{"formula": "BaCo2P2O8", "sg": "R-3", "xc": "GAM", "largest on-site spin moment [μB]": 2.610}
{"formula": "LiRaFeF6 (11-20)", "sg": "P312", "case": "5.3 Å film", "xc": "HISS", "largest on-site spin moment [μB]": 4.244}
{"formula": "CsFeMo2O8", "sg": "P-3", "xc": "r2SCAN+rVV10", "remark": "not the ground state", "largest on-site spin moment [μB]": 4.074}
{"formula": "U2Fe2Sn (1 0 0)", "sg": "P4/mbm", "case": "3.6 Å film", "xc": "LDA", "remark": "doubtful: differences from other cells or methods may come from unequal k-meshes, smearings or other settings", "largest on-site spin moment [μB]": 1.391}